Simulation summary

formula & space group & system & method & remark & result \\
\hline
CaPt2In & P63/mmc & (10-10) surface, 7.9 Å film & r2SCAN+SOC & doubtful & density of states within about 0.2 eV of the Fermi level 0.441 states/eV per atom \\
Ta$_2$Ru & P4/mmm & - & r2SCAN-L & - & density of states within about 0.2 eV of the Fermi level 0.819 states/eV per atom \\
Hf$_2$TiN$_2$ (001) & C2/m & thickness t = 11.3 Å & r2SCAN meta-GGA & - & density of states within about 0.2 eV of the Fermi level 0.543 states/eV per atom \\
TiFe2Ga & Fm-3m & (110) surface, 8.1 Å film & r2SCAN meta-GGA & - & density of states within about 0.2 eV of the Fermi level 0.750 states/eV per atom; spin polarisation near the Fermi level -39.44 %; largest spin moment on one atom 2.534 μB \\